Compound & Symmetry & Functional & Remark & Result \\
\hline
Ca$_2$Pt$_2$AlSn$_3$ intermetallic & Cm, no. 8 & r2SCAN & - & ε$_2$^inter(0.5 eV) 29; ε$_2$^inter(0.75 eV) 29; ε$_2$^inter(1 eV) 25; ε$_2$^inter(1.25 eV) 23; ε$_2$^inter(1.5 eV) 20; ε$_2$^inter(2 eV) 20 \\
La3Pd6Ga2 & Im-3m & r2SCAN & - & NN Pd–Ga separation 2.66 Å; NN La–Pd separation 3.04 Å \\
CrRuIr$_6$ intermetallic & P4/mmm, no. 123 & r2SCAN & metallic, and in good metals electrons carry most of the heat & ratio of bulk modulus to shear modulus 1.47; longitudinal wave velocity 5.74 km/s; transverse acoustic velocity 3.43 km/s; Debye sound velocity v$_D$ 3.79 km/s; θ$_D$ 469 K; minimum lattice thermal conductivity κ$_{min}$ 1.2 W/(m K) \\
Li2FeI4 & P-42m & HSE06 & - & calculated lowest direct bandgap 3.43 eV; calculated band gap with SOC 3.21 eV \\
Ca$_2$PdAu$_3$ intermetallic & Pmm2, no. 25 & r2SCAN & - & rigidity modulus 15.5 GPa; tensile modulus 43.1 GPa; Poisson ratio (ν) 0.39; density ρ 9.73 g/cc; modulus of hydrostatic compression 53.5 GPa; elastic anisotropy index Aᵁ 2.2 \\
SrCuCrSe$_3$ (strontium copper chromium selenide) & P2$_1$/m, no. 11 & r2SCAN & - & average volume of strontium atoms by Bader partitioning 19.0 Å^3; average volume of copper atoms by Bader partitioning 13.0 Å^3; average volume of chromium atoms by Bader partitioning 11.0 Å^3; average volume of selenium atoms by Bader partitioning 29.4 Å^3 \\
NiIrB (nickel iridium boride) & F$\bar{4}$3m, no. 216 & r2SCAN & - & average volume of nickel atoms by Bader partitioning 9.6 Å^3; average volume of iridium atoms by Bader partitioning 16.6 Å^3; average volume of boron atoms by Bader partitioning 6.3 Å^3 \\
Sc$_4$PdCu$_2$Al intermetallic & R$\bar{3}$m, no. 166 & r2SCAN & - & average volume of scandium atoms by Bader partitioning 11.7 Å^3; average volume of palladium atoms by Bader partitioning 28.0 Å^3; average volume of copper atoms by Bader partitioning 22.1 Å^3; average volume of aluminum atoms by Bader partitioning 23.9 Å^3 \\
Ti$_3$Se$_5$ (titanium selenide) & P$\bar{1}$, no. 2 & r2SCAN & - & DOS at E$_F$ 0.46 per eV per atom \\
Ba$_2$CoCl$_6$ (barium cobalt chloride) & P2$_1$/c, no. 14 & HSE06 & - & max abs(m) in Co atomic spheres 2.67 Bohr magnetons \\
PbAl$_2$Te$_4$ (lead aluminum telluride) & P4/nbm, no. 125 & r²SCAN+rVV10 & - & ⟨q$_{Bader}$⟩(Pb) 0.91 e; ⟨q$_{Bader}$⟩(Al) 1.98 e; ⟨q$_{Bader}$⟩(Te) -1.22 e \\
BiSc$_6$Te$_5$ (bismuth scandium telluride) & C2/m, no. 12 & r²SCAN+rVV10 & - & colour parameter L* 57; colour parameter a* 2; b* coordinate in CIELAB colour space -9; C* (CIELAB color) 10 \\
ordered K$_{1.5}$Li$_{0.5}$ZnF$_4$ & P$\bar{3}$m1, no. 164 & r²SCAN shifted to the HSE06 gap & - & direct-transition absorption onset at α = 1 × 10⁴ cm⁻¹ 7.19 eV; calculated energy difference ΔE (absorption onset minus band gap) 0.04 eV; direct-transition absorption onset at α = 10 × 10⁴ cm⁻¹ 8.45 eV; absorption coefficient at 589 nm from direct transitions 0.00 per μm; photovoltaic efficiency limit of a 0.5 μm film from direct optical transitions 0.0 % \\
SrCu$_2$Si$_2$ (strontium copper silicide) & I4/mmm, no. 139 & r2SCAN & - & average volume of strontium atoms by Bader partitioning 17.0 Å^3; average volume of copper atoms by Bader partitioning 15.2 Å^3; average volume of silicon atoms by Bader partitioning 19.4 Å^3 \\
K$_3$Cu$_3$Th$_2$S$_7$ (potassium copper thorium sulfide) & Cmcm, no. 63 & r2SCAN & - & ΔE$_{hull}$ 0.0 meV atom⁻¹; crystal binding energy relative to isolated atoms 4.65 eV atom⁻¹; density ρ 4.66 g/cc; formation energy per atom including spin-orbit coupling -1.533 eV atom⁻¹ \\
C$_{18}$H$_{14}$O$_3$ & P$\bar{1}$, no. 2 & r²SCAN+rVV10 shifted to the HSE06 gap & - & principal refractive index at 589 nm (27° from b) 1.61; refractive index for 589 nm light polarised at an angle of 55° to the a-axis 2.17; index of refraction at 589 nm for light polarized 30° from the c-axis 2.94 \\